{"formula": "PtNiGeSi", "sg": "Pmm2", "xc": "DFT (PBEsol)", "lowest zone-centre optic mode frequency (negative when imaginary) [cm-1]": 126.3}
{"formula": "Ge2P2Te", "sg": "No. 164", "xc": "PBE+D3(BJ)", "lowest zone-centre optic mode frequency (negative when imaginary) [cm-1]": 33.14}
{"formula": "NbMo2", "sg": "No. 69", "xc": "PET-OMAD-S (machine-learned potential)", "lowest zone-centre optic mode frequency (negative when imaginary) [cm-1]": 141.9}
{"formula": "NbMo5", "sg": "Cmmm", "xc": "DFT (PBEsol)", "lowest zone-centre optic mode frequency (negative when imaginary) [cm-1]": 75.43}